Simulation summary

solid solution of 40 mol% AlSb in GaSb, Zn-doped at a level of 10^19.5 cm⁻³, grown under hydrogen (10^−3 bar, 450 °C, anion share 0.5) and thermally annealed at 350 °C by VASP (PBEsol with hybrid band edges) -> log10 of the holes per cm³ 19.50, acceptor level 0.0198 eV, log10 of the solubility per cm³ 19.63, supersaturation -0.0437 eV
zinc-doped GaSb with a dopant concentration of 10^20.37 cm⁻³, annealed at 400 °C after growth at 700 °C, an anion share of 0.8 and a hydrogen partial pressure of 10^−1 bar by HSE (33% exact exchange) defect energies in mass action -> log10 of the holes per cm³ 20.36, log10 of the solubility per cm³ 20.58, supersaturation -0.131 eV